Calculated properties

crystal	space group	case	theory	remark	near-Fermi-level density of states (DOS, window half-width ≈ 0.4 eV) [states/eV per atom]
monoclinic Ni3PdSi4	Pm	Fe dopant on a Ni site (site 3 of 3), 1 out of 12	PBE	-	0.296
rhombohedral Ti8C5	R-3m	B dopant on a C site (site 3 of 3), 1 out of 10	r2SCAN	-	0.514
rhombohedral Mo6LaS8	R-3	-	PBEsol	doubtful: the average over energy may be far from the value at the Fermi level itself, and can even change the other way	0.296
BaCu	P63/mmc	-	PBEsol	doubtful: the average over energy may be far from the value at the Fermi level itself, and can even change the other way	0.776